According to rev-vdW-DF2//r²SCAN+rVV10, the removal of one surface atom as SiCl2(g) on originally adsorbate-free Si(100) with buckled dimer rows in p(2×2) order, with 5.1 HCl nm⁻² added by adsorption (1.18 nm² cell) (remark: not checked against measurements; a rebuilt layer, which a real surface needn't reach; an upper bound) has a removal energy at the easiest site found, with any ligands taken from the surface of 1.84 eV.
At the rev-vdW-DF2//r²SCAN+rVV10 level, the removal of one surface atom as GeBr(g) on Br-exchanged Ge(100)-(2×1):H (one H per dimer atom) with 6.3 H per nm² converted to Br (1.28 nm² cell) (remark: not checked against measurements; an upper bound) shows a removal energy at the easiest site found, with any ligands taken from the surface of 3.96 eV.
At the HSE06//r²SCAN+rVV10 level, the removal of one surface atom as CH4(g) on initially bare 4H-SiC(11-20), after adsorbing 7.5 H per nm² (1.07 nm² cell) (remark: not checked against measurements; an upper bound) shows a removal energy at the easiest site found, with any ligands taken from the surface of 4.67 eV.